RaCeO3 (Imma) / r2SCAN meta-GGA / computed SOC-corrected minimum direct gap 2.20 eV
TlGaSi3O8 (P-1, #2) / r2SCAN meta-GGA / computed SOC-corrected minimum direct gap 4.85 eV
CaSbF5 (C2/c, #15) / r2SCAN meta-GGA / computed SOC-corrected minimum direct gap 4.84 eV
tungsten(VI) oxide (Pm, #6) / r2SCAN meta-GGA / computed SOC-corrected minimum direct gap 3.02 eV; vs experimental value: WO3 (P21/c): smallest direct gap = 3.5 eV (direct optical gap, photoelectrochemical)
BiAlV2O8 (P-3m1) / r2SCAN meta-GGA / computed SOC-corrected minimum direct gap 2.53 eV
Ac(SeO3)Cl (Pnma, #62) / r2SCAN meta-GGA / computed SOC-corrected minimum direct gap 5.25 eV
PbSCl (C2/m) / r²SCAN+rVV10 / computed SOC-corrected minimum direct gap 1.49 eV
Tl4Bi2S5 (Pnma, #62) / r²SCAN+rVV10 / computed SOC-corrected minimum direct gap 0.93 eV
PdTh2Se4 (Fdd2, #43) / r²SCAN+rVV10 / computed SOC-corrected minimum direct gap 1.43 eV
thallium tetrafluoroaluminate (I4/mcm, #140) / r2SCAN meta-GGA / computed SOC-corrected minimum direct gap 4.45 eV
Cs2AgI3 (Pnma, #62) / r²SCAN+rVV10 / computed SOC-corrected minimum direct gap 2.95 eV
CsMgAcF6 (Imma, #74) / r2SCAN meta-GGA / computed SOC-corrected minimum direct gap 7.00 eV
Bi2O2(C4O4) (C2/m, #12) / r²SCAN+rVV10 / computed SOC-corrected minimum direct gap 2.64 eV
ThTeS (Pnma, #62) / r²SCAN+rVV10 / computed SOC-corrected minimum direct gap 0.26 eV
Th(HSO4)2(SO4) (P-1, #2) / r2SCAN meta-GGA / computed SOC-corrected minimum direct gap 5.10 eV
NaSr2BiO (P4/mmm, #123) / r²SCAN+rVV10 / computed SOC-corrected minimum direct gap 0.25 eV